Calculated properties

We ran PBEsol on AlSb (Cmcm) (uniaxially strained by +3% along [010]) and found that its lowest zone-centre optic mode frequency (negative when imaginary) is 64.45 cm⁻¹.
We ran PBEsol on HfPtSi2 (Pmmm) and found that its ΔE_f is -0.6 eV per atom.
We ran PBE on BaPbTi2O6 (Amm2) (-0.75% biaxial strain parallel to (001)) and found that its computed lowest direct band-gap energy E_dir is 2.472 eV.
When Ga3PAs2 (Pmm2) is calculated with PBEsol, the cell parameter a is 3.952 Å, the length of lattice vector b is 11.86 Å, the cell length c is 5.573 Å, the density is 4.960 g/cc, the mean distance to the closest neighbouring atom is 2.398 Å and the minimum first-shell coordination distance d_min of P is 2.366 Å.